We ran r²SCAN on NiCo₂Fe₄Mn (I4/mmm) and found that its formation energy is -0.07 eV per atom.
We ran PET-OMat-S (machine-learned potential) on CuRb₂Cs₃SbP (R3m) and found that its formation energy is -0.29 eV per atom.
When MnPtPdTe₆ (P312) is calculated with PBEsol, the formation energy is -0.31 eV per atom.
When Y₂SrS₃ (P3̄m1) (17% unlike-species pairs, P3m1 ordering) is calculated with WC (remark: doubtful: it includes the strain energy of another functional's geometry), the formation energy is -2.28 eV per atom.